Q: What does ωB97M-V//ωB97X-D3(BJ) give for gaseous Co(NH2) (name: amidocobalt)?
A: The Co 4s weight in the excess-electron MO of the relaxed anion is 61 %, the N 2p weight in the excess-electron MO of the relaxed anion is 10 %, the N 2s weight in the excess-electron MO of the relaxed anion is 4 %, the excess-electron MO fraction outside the free atoms' occupied AO shells (optimized anion) is 21 % and the RMS radius of the excess-electron orbital in the relaxed anion is 2.3 Å.